DFT results

rhombohedral Co13Cu5Y6 in R-3m, no. 166, double counting: fixed, bands: r2scan, kelvin: 600 by r²SCAN+DMFT at 600 K with a fixed double counting, paramagnetic => Eg (DMFT, paramagnetic) 0.0 eV, DMFT long-time local moment along one axis in the paramagnetic state, maximum over sites 0.47 μB, largest instantaneous local magnetic moment along one axis from DMFT 1.45 μB
β-SeTi2 by PBEsol+DMFT at 600 K with a fixed double counting, paramagnetic => Eg (DMFT, paramagnetic) 0.0 eV, DFT+DMFT mass enhancement factor 1.30, DMFT Sommerfeld coefficient Cel/T per formula unit 6.7 mJ/(mol K²), equal-time local moment from DMFT 1.67 μB, long-time μ_loc (DMFT) 0.20 μB
tetragonal Co4Pd5 in I4/mmm, no. 139, double counting: fixed, bands: r2scan, kelvin: 600 by r²SCAN+DMFT at 600 K with a fixed double counting, paramagnetic => Eg (DMFT, paramagnetic) 0.0 eV, DMFT long-time local moment along one axis in the paramagnetic state, maximum over sites 1.64 μB, largest instantaneous local magnetic moment along one axis from DMFT 1.90 μB
orthorhombic CoMnSi, double counting: fixed, bands: r2scan, kelvin: 600 by r²SCAN+DMFT at 600 K with a fixed double counting, paramagnetic => Eg (DMFT, paramagnetic) 0.0 eV
CoNb4SiTe4 in Ibam, double counting: fixed, bands: pbesol, kelvin: 600 by PBEsol+DMFT at 600 K with a fixed double counting, paramagnetic => Eg (DMFT, paramagnetic) 0.0 eV, DFT+DMFT mass enhancement factor 1.69, DMFT Sommerfeld coefficient Cel/T per formula unit 15.9 mJ/(mol K²), DMFT long-time local moment along one axis in the paramagnetic state, maximum over sites 0.72 μB, largest instantaneous local magnetic moment along one axis from DMFT 1.73 μB
orthorhombic ORuZr3 in Cmcm, no. 63 by PBEsol+DMFT at 600 K with a fixed double counting, paramagnetic => Eg (DMFT, paramagnetic) 0.0 eV, DFT+DMFT mass enhancement factor 1.03, DMFT Sommerfeld coefficient Cel/T per formula unit 6.2 mJ/(mol K²), equal-time local moment from DMFT 1.5 μB, long-time μ_loc (DMFT) 0.06 μB
orthorhombic As2Rh5Sr in Immm, no. 71 by PBEsol+DMFT at 600 K with a fixed double counting, paramagnetic => Eg (DMFT, paramagnetic) 0.0 eV, DFT+DMFT mass enhancement factor 1.20, DMFT Sommerfeld coefficient Cel/T per formula unit 11.9 mJ/(mol K²), largest instantaneous local magnetic moment along one axis from DMFT 1.23 μB, DMFT long-time local moment along one axis in the paramagnetic state, maximum over sites 0.10 μB
Ti3Cr3Ge2Si in P-62m, double counting: fixed, bands: pbesol, kelvin: 600 by PBEsol+DMFT at 600 K with a fixed double counting, paramagnetic => Eg (DMFT, paramagnetic) 0.0 eV, DFT+DMFT mass enhancement factor 2.27, DMFT Sommerfeld coefficient Cel/T per formula unit 102.4 mJ/(mol K²), long-time μ_loc (DMFT) 1.36 μB, equal-time local moment from DMFT 2.41 μB